| formula | system | theory | Ru-Ru bond length (min) [angstrom] | maximum bond distance r_max(Ru–Ru) [angstrom] | distance from surface Ru to the bonded Ta atom of the adsorbate [angstrom] |
|---|---|---|---|---|---|
| bare Ru(0001) | surface Ru atom (bonded to 9 Ru, and to Ta of the adsorbate; level with the adsorbate-free surface's top heavy atom) beside intact adsorbed Ta(NtBu)(NEt2)3, coverage 0.63 per nm² | r2SCAN+rVV10 | 2.58 | 2.86 | 2.49 |